DFT results

Task: estimate the rVV10 result for rhombohedral Ag3AsK3Sb [R3m].
Answer: calculated band gap 1.10 eV